Calculations on monoclinic ordered Ga0.5Al1.5BAs2P [Cm] with r2SCAN+rVV10 (remark: doubtful: it includes the strain energy of another functional's geometry) yield an energy of mixing from GaAl3B2P6 and GaAl3B2As6 in the Cm structure of 5.265 meV/atom.